formula, symmetry, case, theory, remark, surface formation energy [J m⁻²], experiment
orthorhombic CaAu(1 0 1), "Cmcm, no. 63", -, r2SCAN+rVV10, -, 0.8, -
tetragonal Ag16ScIn7B8S32(1 1 0), "I-4, no. 82", -, r2SCAN, -, 0.4, -
Lu2Se, P63/mmc, (10-11) surface, r2SCAN, -, 1.0, -
tetragonal NiSi3P4(1 0 2), "I-42m, no. 121", no spin, r2SCAN, -, 0.8, -
tetragonal Ag16Ga7SbB8S32(1 0 1), "I-4, no. 82", -, r2SCAN, -, 0.4, -
monoclinic Bi4As3Se(0 1 1), "Pm, no. 6", -, r2SCAN+rVV10, -, 0.4, -
cubic LiMgSb(1 1 1), "F-43m, no. 216", -, r2SCAN, perhaps lowered by a distortion, 0.2, -
brookite (titanium dioxide), -, (0 2 1) surface, r2SCAN, -, 0.9, "TiO2 (brookite, Pbca): mean surface energy = 1 J/m² (calorimetry)"
trigonal BaPdTeO6(0001), "P312, no. 149", -, r2SCAN, may be polar, 1.8, -
trigonal In2Te(0001), "P-3m1, no. 164", -, r2SCAN+rVV10, -, 0.1, -
Hf2CuN, Cmcm, (001) surface, PBEsol, -, 1.9, -
tetragonal AcAu2Cd4(2 1 1), "P4_2/mnm, no. 136", -, r2SCAN, -, 0.8, -
YGe3, Cmcm, (130) surface, r2SCAN, -, 0.9, -
monoclinic Ti5Al2(3 1 -1), "C2/m, no. 12", -, r2SCAN, -, 1.9, -
Y2Si, Pnma, (201) surface, r2SCAN, -, 1.1, -
KHgSb, P63/mmc, (10-11) surface, r2SCAN, perhaps lowered by a distortion, 0.3, -